First-principles data

Ni(CO)$_{3}$(NH$_{3}$)⁺ → Ni(CO)$_{3}$⁺ + NH$_{3}$ (gas phase) / ωB97M-V//ωB97X-D3(BJ) (remark: not checked against measurements; far from the other functionals; the double hybrid and the other functionals disagree) / ΔE of dissociation at 0 K: 1.44 eV